Simulation summary

When the third transition state in the aqueous cleavage of the Si-Ge bond of SiH(OH)2-GeH3 (a cluster model of SiGe) by HF with H3O⁺ (3 further explicit waters, etchant at 1 mol/L, its parts already together, associative path; at this point: 2 H transfers) is calculated with B3LYP-D4/C-PCM, the d(Si–Ge) for the bond to the leaving group is 4.172 Å and the unsigned wavenumber of the imaginary mode is 615 cm-1.
When the second activated complex formed when an aqueous NH2O⁻ ion cleaves the silicon–germanium bond of the SiGe model compound SiH(OH)2-GeH3 (3 further explicit waters, etchant at 1 mol/L, associative path; at this point: Si-Ge breaks) is calculated with B3LYP-D4/C-PCM, the d(Si–Ge) for the bond to the leaving group is 2.785 Å and the unsigned wavenumber of the imaginary mode is 68 cm-1.
When the second activated complex formed when an aqueous HF2⁻ ion cleaves the silicon–germanium bond of the SiGe model compound SiH2(GeH3)-GeH3 (1 further explicit water, etchant at 1 mol/L, associative path; at this point: Si-Ge breaks and 2 H transfers) is calculated with B3LYP-D4/C-PCM, the d(Si–Ge) for the bond to the leaving group is 3.825 Å and the unsigned wavenumber of the imaginary mode is 1518 cm-1.
We ran B3LYP-D4/C-PCM on the first transition state in the aqueous oxidation of the Si-Ge bond of SiH3-GeH3 (a cluster model of SiGe) by H2O2 with NH3 (3 further explicit waters, etchant at 1 mol/L, its parts already together, multistep oxidation; at this point: Si-O forms) and found that its d(Si–Ge) for the bond to the leaving group is 2.393 Å, its unsigned wavenumber of the imaginary mode is 81 cm-1, its bond-forming Si–O distance is 2.319 Å and its entering group–reaction centre–leaving group angle is 80 deg.
When transition state 2 for aqueous-phase rupture of the Si–Ge bond by H₂O with NH3 assistance in a SiH(GeH3)(OH)-GeH3 cluster representing SiGe (3 further explicit waters, etchant at 1 mol/L, associative path; at this point: Si-Ge breaks) is calculated with B3LYP-D4/C-PCM, the d(Si–Ge) for the bond to the leaving group is 3.125 Å and the unsigned wavenumber of the imaginary mode is 64 cm-1.
We ran B3LYP-D4/C-PCM on the second intermediate in the aqueous cleavage of the Si-Ge bond of SiH(OH)2-GeH3 (a cluster model of SiGe) by OH⁻ with N(CH3)4⁺ (3 further explicit waters, etchant at 1 mol/L, its parts already together, associative path; at this point: with the bond broken and a new group on the center) and found that its d(Si–Ge) for the bond to the leaving group is 4.341 Å.
We ran B3LYP-D4/C-PCM on the second transition state in the aqueous oxidation of the Si-Ge bond of Si(GeH3)3-GeH3 (a cluster model of SiGe) by H2O2 with F⁻ (3 further explicit waters, etchant at 1 mol/L, its parts already together, multistep oxidation; at this point: Ge-O forms, Si-Ge breaks, O-O breaks and H transfer) and found that its d(Si–Ge) for the bond to the leaving group is 2.506 Å and its unsigned wavenumber of the imaginary mode is 542 cm-1.
We ran B3LYP-D4/C-PCM on the second intermediate in the aqueous cleavage of the Si-Ge bond of Si(OH)3-GeH3 (a cluster model of SiGe) by OH⁻ with N(CH3)4⁺ (3 further explicit waters, etchant at 1 mol/L, its parts already together, associative path; at this point: with the bond broken and a new group on the center) and found that its d(Si–Ge) for the bond to the leaving group is 4.465 Å.
When the intermediate (IM) on the aqueous-phase pathway for Si–Ge bond breaking by HF in the SiH2(GeH3)-GeH3 cluster model of SiGe (1 further explicit water, etchant at 1 mol/L, associative path; at this point: adduct) is calculated with B3LYP-D4/C-PCM, the d(Si–Ge) for the bond to the leaving group is 2.669 Å, the new Si–F bond length is 1.744 Å and the bond angle between the newly attached and departing groups is 176 deg.